Within mTASK, a neutral N interstitial defect (N_i) in VB (space group No. 62) (32-atom supercell) is found to have a density of states within about 0.4 eV of the Fermi level of 0.298 states/eV per atom.